DFT results

- Ca6AuN3 (space group P21/m): r²SCAN Au-site Vzz 11.7 ×10²¹ V/m², EFG asymmetry parameter η at the Au site 0.49, magnitude of e²qQ/h at the Au site 155 MHz, Au NQR frequency ν_NQR (highest line) 80.7 MHz
- orthorhombic Sr₂CaZn (space group #44): r²SCAN Ca-site Vzz 1.96 ×10²¹ V/m², EFG asymmetry parameter η at the Ca site 0.05, magnitude of e²qQ/h at the Ca site 1.93 MHz, Ca NQR frequency ν_NQR (highest line) 0.414 MHz, Zn-site Vzz -1.34 ×10²¹ V/m², EFG asymmetry parameter η at the Zn site 0.35
- tetragonal MgPt (space group #123): r²SCAN Pt-site Vzz -10.0 ×10²¹ V/m², EFG asymmetry parameter η at the Pt site 0.00
- monoclinic Hg₂WO₄ (space group #15): r²SCAN Hg-site Vzz -43.9 ×10²¹ V/m², EFG asymmetry parameter η at the Hg site 0.17, magnitude of e²qQ/h at the Hg site 411 MHz, Hg NQR frequency ν_NQR (highest line) 206 MHz, EFG asymmetry parameter η at the W site 0.88